{"compound": "4H-SiC", "system": "vacancy on the Si sublattice complexed with H at an interstitial site, Si(k) site, total magnetization 1 μ_B (q = -2) and 0 μ_B (q = -3)", "method": "HSE", "remark": "such values missed their lab check", "relaxation energy (charge -2, from the geometry of charge -3) [eV]": 0.36, "Huang Rhys factor (charge -2, from the geometry of charge -3)": 4.9, "effective phonon energy (charge -2, along the -2/-3 configuration coordinate) [meV]": 65, "relaxation energy (charge -3, from the geometry of charge -2) [eV]": 0.41, "Huang Rhys factor (charge -3, from the geometry of charge -2)": 5.3, "effective phonon energy (charge -3, along the -2/-3 configuration coordinate) [meV]": 70}
{"compound": "hydroxylated ZnO(10-10) surface of wurtzite with 3.0 terminal OH, 3.0 bridging OH and 3.0 H2O molecules per nm²", "system": "O atom (in ClMoO2; bonded to Mo; one of 2 alike) of reacted MoO2Cl2 (split into ClHMoO3 (with OH from the slab, with no bond to the surface) and Cl (on Zn)), adsorbate coverage of 0.75 per nm²", "method": "HSE06 ΔSCF on r²SCAN+rVV10 geometries", "remark": "not checked against measurements; other products may be lower; less sure, as electrons probably drifted into a level that the hole pulls down", "core-level O 1s binding-energy shift (relative to O bonded to Mo in gaseous MoO2Cl2) [eV]": -2.14}
{"compound": "reaction cyclo[CH(Si)CHCHCHCH]* → (Cp)* + Si* on Mo/Si-terminated tetragonal MoSi2(110)", "method": "rev-vdW-DF2", "Si-C distance in the transition state (breaking bond) [Å]": 2.51, "magnitude of the transition state's imaginary frequency (rigid slab) [cm-1]": 90, "net Bader charge on the adsorbate in the transition state [e]": -0.23, "zero-point correction to the forward barrier [eV]": -0.04}
{"compound": "ordered Mg0.25Zn0.75Se", "space_group": "P-43m, No. 215", "system": "substitutional Ag impurity at the Zn site, ordered alloy, at the chemical-potential limit that minimizes the defect formation energy, μ_Ag = -0.18 eV and μ_Zn = -1.66 eV referenced to the elements", "method": "r²SCAN with HSE06 band edges + a polaron self-interaction correction", "remark": "not checked against measurements", "formation energy with Fermi level at valence band top (charge 0) [eV]": 0.77}
{"compound": "PtSSe/ZrS2 van der Waals bilayer in AbC BcA stacking, upper PtSSe layer with S facing ZrS2, Se facing vacuum and Pt in between", "system": "stacking notation starts at the bottom, capitals mark anions, common in-plane lattice imposed on the layers", "method": "LDA", "remark": "not checked against measurements", "energy relative to AbC AbC stacking [meV per unit cell]": 52.05, "interlayer spacing between the facing atomic planes [Å]": 2.864, "electrostatic potential step (vacuum above minus below) [mV]": 697.9, "interlayer shear mode of rigid layers [cm-1]": 12.9, "interlayer breathing mode of rigid layers [cm-1]": 34.8}
{"compound": "Bi_6 on clean Ge(100)-p(2×2) with buckled dimers", "system": "putative global minimum, unreacted with the surface", "method": "GGA-PBEsol", "remark": "the same calculation in r2SCAN+rVV10 missed its lab check", "binding energy per atom against free atoms (positive if bound) [eV]": 3.24, "energy to split into adsorbed clusters of 4 and 2 atoms [eV]": 0.10, "energy to split into adsorbed clusters of 3 and 3 atoms [eV]": 1.20}
{"compound": "reaction Al(EtCp)Cl2* → AlCl2* + (EtCp)* on Al/Ru-terminated RuAl(110)", "method": "harmonic transition-state theory on optB88-vdW//rev-vdW-DF2", "remark": "the same calculation in rev-vdW-DF2 missed its lab check on barriers", "log10 of the backward rate constant in s⁻¹ (300 °C, per site at unit coverages)": 10.0, "log10 of the reaction probability per collision from the gas (300 °C)": 0.0}
{"compound": "a-In–Ga–Zn–O with cation ratio In:Ga:Zn = 1:4:1", "system": "O atom (bonded to 1 In, 2 Ga and 1 Zn; 2.59 Å from the defect) at an O vacancy (charge 0; the missing O was bonded to 1 In, 2 Ga and 1 Zn; nearest metals Ga at 1.5 Å, Zn at 1.7 Å, Ga at 2.3 Å, In at 2.3 Å and Ga at 3.5 Å)", "method": "r²SCAN", "remark": "such values missed their lab check; a learned potential made the glass", "quadrupole coupling C_Q of ¹⁷O [MHz]": 0.86, "field-gradient asymmetry η": 0.72}
{"compound": "N2H4 adsorbed on Mo(321) precovered with 3.6 N(CH3)2 per nm²", "system": "1.11 nm² cell", "method": "rev-vdW-DF2", "net Bader charge on the adsorbate [e]": -0.03, "work function change on adsorption [eV]": -0.36, "highest harmonic wavenumber of the adsorbate [cm-1]": 3361}
{"compound": "fivefold-coordinated site on GaF3(01-12)", "system": "ligand transfer F* + SiCl(CH3)3 → Cl* + SiF(CH3)3, which hands Cl to a top Ga atom (originally bonded to 5 F), lateral cell area of 2.01 nm²", "method": "RPBE//r²SCAN+rVV10", "remark": "not checked against measurements", "adsorption energy before reaction (negative if bound) [eV]": 0.00, "reaction energy (from the separated reactants to the adsorbed products, before desorption) [eV]": -0.03}
{"compound": "cubic La2O3", "system": "substitutional B impurity at the O site", "method": "HSE", "remark": "r2SCAN misplaces the host's 4f levels; a charge may not be stable; the host's gap may be too narrow", "transition level above valence band (-1/-2) [eV]": 4.73, "transition level below conduction band (-1/-2) [eV]": 0.21, "transition level above valence band (-2/-3) [eV]": 4.77, "transition level below conduction band (-2/-3) [eV]": 0.18}
{"compound": "θ-Al2O3", "space_group": "C2/m, No. 12", "system": "substitutional Si impurity at the Al site, charge 0, spin 1/2, on the Al site with 4 O at a mean 1.77 Å, about C1 symmetry, nucleus: O with 1 Si at 1.69 Å and 2 Al at 1.88 to 1.92 Å, 1.69 Å from the atom with the most spin", "method": "HSE", "remark": "this charge is never the stable one", "isotropic ¹⁷O hyperfine coupling a [MHz]": -117, "axial ¹⁷O hyperfine coupling b (A∥ = a + 2b) [MHz]": -9.38, "quadrupole coupling eQVzz/h of ¹⁷O [MHz]": 3.82, "field-gradient asymmetry η": 0.89, "net spin on the atom (in its Voronoi cell) [electrons]": 0.076, "net s spin on the atom (in its PAW sphere) [electrons]": 0.012}
{"compound": "silicon (100) surface in the 2×1 reconstruction with one fluorine atom bonded to each dimer atom", "system": "Sn atom (in C6H18N3Sn; bonded to 3 N, and to F of the surface) of reacted Sn(NMe2)4 (split into C6H18FN3Sn (with F from the slab, with no bond to the surface) and C2H6N (on Si)), adsorbate coverage of 0.85 per nm²", "method": "r²SCAN+rVV10", "remark": "other products may be lower", "shortest bond length Sn-N [Å]": 2.00, "longest bond length Sn-N [Å]": 2.02, "bond length Sn-F (to the surface) [Å]": 2.00, "height above the adsorbate-free surface's top heavy atom [Å]": 2.2}
{"compound": "homogeneous gas-phase protolytic reaction between Ti(CH3)Cl3 and N2H4 producing Ti(NH2NH)Cl3 and CH4", "method": "r²SCAN-D4//ωB97X-D3(BJ)", "remark": "the same calculation in ωB97M-V missed its lab check on activation energies", "activation enthalpy at 298 K (from separated reactants, singlet path) [kJ/mol]": 4.0}
{"compound": "the product complex of the gas-phase ligand exchange InF3 + TiCl4 → InClF2 + TiCl3F", "system": "singlet", "method": "PBE0-D3(BJ)//ωB97X-D3(BJ)", "remark": "not checked against measurements", "enthalpy at 298 K relative to the separated reactants [kJ/mol]": -207.1}
{"compound": "Al3Sc", "space_group": "Pm-3m", "system": "L12 structure, under a constant hydrostatic pressure of 8 GPa, in tension along [100], other stresses relaxed, stress and strain counted from the hydrostatic state", "method": "r²SCAN", "strain enthalpy (at 15% tensile strain) [meV/atom]": 191.2}
{"compound": "ScAl7N8", "space_group": "Cm", "system": "Ce on Sc's site, an ordered alloy", "method": "HSE", "distance from the Ce atom to its nearest neighbour, N (charge +1) [Å]": 2.13, "displacement of the Ce atom from the lattice site (charge +1) [Å]": 0.03, "distance from the Ce atom to its nearest neighbour, N (charge 0) [Å]": 2.22, "displacement of the Ce atom from the lattice site (charge 0) [Å]": 0.05}
{"compound": "amorphous Ga-Zn oxide (Ga:Zn = 1:1)", "system": "O atom (bonded to 2 Ga and 1 Zn at 1.82 to 1.95 Å), defect-free, quenched sample 3", "method": "r²SCAN", "remark": "such values missed their lab check; a learned potential made the glass", "quadrupole coupling C_Q of ¹⁷O [MHz]": 4.01, "field-gradient asymmetry η": 0.55}
{"compound": "amorphous In-Ga-Zn oxide (In:Ga:Zn = 2:3:1)", "system": "O atom (bonded to 2 In and 1 Ga at 1.93 to 2.12 Å), defect-free, quenched sample 6", "method": "HSE06 on r²SCAN geometries", "remark": "such values missed their lab check; a learned potential made the glass", "quadrupole coupling C_Q of ¹⁷O [MHz]": 3.40}
{"compound": "gas-phase reaction Hf(OMe)3(SH) → Hf(OMe)3 + SH", "method": "a collision-limit estimate on CCSD(T)//PBE0-D3(BJ)", "remark": "not checked against measurements", "log10 of an upper bound on the high-pressure rate constant in s⁻¹ (200 °C)": -25.7, "log10 of an upper bound on the high-pressure rate constant in s⁻¹ (300 °C)": -18.0, "log10 of an upper bound on the high-pressure rate constant in s⁻¹ (400 °C)": -12.6}
{"compound": "α-cristobalite SiO2(101) with 4.9 Q3 silanols (single Si-OH) per nm²", "system": "reaction O-H* + Ni(dmamp)2 → O-Ni(dmamp)* + Hdmamp (first ligand exchange; dmamp = 1-dimethylamino-2-methyl-2-propoxo), 1.63 nm² slab cell", "method": "transition-state theory on RPBE//r²SCAN+rVV10", "remark": "r2SCAN+rVV10 missed its lab check on barriers; a higher saddle may lie on the way; a lower path may exist; a spin crossing wasn't calculated", "log10 of the rate constant of crossing the barrier in s⁻¹ (from the adsorbed state, 100 °C)": -0.4, "log10 of the rate constant of crossing the barrier in s⁻¹ (from the adsorbed state, 200 °C)": 2.5, "log10 of the rate constant of crossing the barrier in s⁻¹ (from the adsorbed state, 300 °C)": 4.3, "log10 of the rate constant of crossing the barrier in s⁻¹ (from the adsorbed state, 400 °C)": 5.6}
{"compound": "monoclinic HfO2", "system": "substitutional Sr impurity at the Hf site complexed with a substitutional Zr impurity at the Hf site, q = -1, S = 1/2, approximately C1 symmetry", "method": "DD-PBE0 on HSE06 geometries", "net spin on all the Hf atoms [electrons]": -0.03, "net spin on all the O atoms [electrons]": 1.01, "net spin on all the Sr atoms [electrons]": 0.02, "net spin on all the Zr atoms [electrons]": 0.00}
{"compound": "gallium arsenide (GaAs)", "system": "substitutional C impurity at the As site complexed with a substitutional Te impurity at the As site, charge 0, atom: Te with 4 Ga at 2.67 to 2.76 Å, part of the defect", "method": "r²SCAN", "Bader charge of Te (ground state) [e]": -0.50}
{"compound": "an O vacancy with added Cl near the interface of amorphous HfO2 on monolayer WS2", "system": "1.1 Å into the amorphous HfO2 from interface 1", "method": "r²SCAN+rVV10", "remark": "one site in one model; shallow levels aren't counted", "stable charge across the gap of monolayer WS2 [e]": 1}
{"compound": "initially bare MgO(100), then modified (O replaced by 2 F: 2.8 per nm²)", "system": "recoil ejection of MgF from the surface, kick along the outward normal to the group MgF as a whole with ligands that it shared with its neighbours, which has 3 Mg-F and 1 F-Mg bonds to the surface and whose Mg is outermost, 1.41 nm² cell at 0 K", "method": "HSE06 on r²SCAN geometries", "remark": "not checked against measurements", "frozen-atom removal energy (to take neutral MgF far away with every atom frozen) [eV]": 11.11}
{"compound": "aqueous cleavage of the Si-Ge bond of Si(OH)2-Ge on an edge of a ten-atom cage cut from silicon and capped with H, as on a (100) face, with Si elsewhere (a cluster model of SiGe) by water", "system": "associative reaction in pure water with 3 more waters included explicitly", "method": "ωB97M-V/C-PCM//B3LYP-D4", "remark": "this method missed its lab check; the change with temperature is unreliable; ωB97M-V's barriers for Ge and SiGe are far above those from measured etch rates", "log10 of the Eyring rate per bond in s⁻¹ (80 °C, in pure water)": 2.5, "log10 of the Eyring rate per bond in s⁻¹ (160 °C, in pure water)": 2.8}
{"compound": "Co_2/bixbyite-In2O3(111) (bare)", "system": "minimum-energy geometry found, adsorbate–surface reaction allowed", "method": "r²SCAN+rVV10", "remark": "this method missed its lab check; it reacts with the surface, and a lower structure may well be missing", "binding energy per atom against isolated adatoms (positive if bound) [eV]": 0.09, "binding energy per atom against free atoms (positive if bound) [eV]": 3.51}
{"compound": "tetragonal (P42/nmc) Hf0.5Zr0.5O2:La,H with La at a cation-site fraction of 3.12% and H at an anion-site fraction of 1.56%", "system": "zero stress, one Zr16Hf15LaO63H special quasirandom structure (SQS)", "method": "GGA-PBEsol", "remark": "not checked against measurements", "shortest edge of the pseudocubic cell [Å]": 5.077, "middle edge of the pseudocubic cell [Å]": 5.084, "longest edge of the pseudocubic cell [Å]": 5.186}
{"compound": "amorphous In-Ga-O with In:Ga = 1:5", "system": "O atom (bonded to 1 In and 2 Ga; 2.80 Å from the defect) at interstitial H (charge -1; as H on metal; nearest metals Ga at 1.9 Å, In at 1.9 Å, Ga at 3.0 Å, Ga at 3.2 Å and Ga at 3.5 Å)", "method": "LAK on r²SCAN geometries", "remark": "such values missed their lab check; a learned potential made the glass; usually not the lowest form at this charge", "quadrupole coupling C_Q of ¹⁷O [MHz]": 5.21}
{"compound": "gallium nitride (GaN)", "system": "substitutional Mn impurity at the Ga site complexed with a substitutional Zn impurity at the Ga site, charge -1, spin 2, about Cs symmetry, nucleus: N with 1 Mn at 1.89 Å, 2 Ga at 1.91 Å and 1 Zn at 2.09 Å, 1.89 Å from the atom with the most spin", "method": "PBEsol on HSE06 geometries", "remark": "the sign means little, as η is near 1", "quadrupole coupling eQVzz/h of ¹⁴N [MHz]": 0.78}
{"compound": "short-circuited bottom SrRuO3(001) (SrO-terminated) / tetragonal P4mm PbTiO3(001) / top SrVO3(001) (SrO-terminated) capacitor", "system": "17 cation planes thick, ending in TiO2, cubic perovskite SrRuO3 and cubic perovskite SrVO3 strained to fit the film, abrupt single-domain model, polarized away from the top interface, planes counted from the interface that the polarization points away from", "method": "r²SCAN+rVV10", "remark": "not checked against measurements", "mean cation Bader charge in cation plane 7 [e]": 2.31, "mean cation Bader charge in cation plane 8 [e]": 1.44, "mean cation Bader charge in cation plane 9 [e]": 2.31, "mean cation Bader charge in cation plane 10 [e]": 1.44, "mean cation Bader charge in cation plane 11 [e]": 2.31, "mean cation Bader charge in cation plane 12 [e]": 1.44}
{"compound": "the reaction SiFI2* → SiI2* + F* on Si/Ti-terminated Ti5Si3(0001)", "method": "r²SCAN+rVV10//rev-vdW-DF2", "remark": "not checked against measurements; run without spin, with rev-vdW-DF2's change with spin added; the program warned about an electronic state", "reaction energy (each species adsorbed separately) [eV]": -1.24}